DFT results

| Compound | Method | Nearest-neighbour distance to Ni at the preferred adsorption site [Å] | Perpendicular height over the clean surface's highest atom, in the most favorable site [Å] | q_Bader at the most stable adsorption site [e] | Absolute value of the Hirshfeld-projected spin moment on the adatom, most stable site [μ_B] | Energy in the hcp hollow less that in the fcc hollow [eV] |
|---|---|---|---|---|---|---|
| single Ir atom adsorbed on Ni(111) at a biaxial strain of −1.5% | RPBE | 2.34 | 1.86 | -0.29 | 1.55 | 0.005 |